First-principles data

Task: estimate the r2SCAN result for LaNpO2S [P3m1].
Answer: volume 19.0 Å³/atom

Task: estimate the r2SCAN result for Zn$_{3}$Ni$_{2}$Ca$_{4}$ [C2/m].
Answer: volume 22.5 Å³/atom

Q: What does r2SCAN+U give for MnCaO$_{3}$ [P6$_{3}$22]?
A: The volume is 12.6 Å³/atom.

Task: estimate the r2SCAN result for Ga$_{2}$In$_{5}$Zr$_{4}$ [P2/m].
Answer: volume 21.1 Å³/atom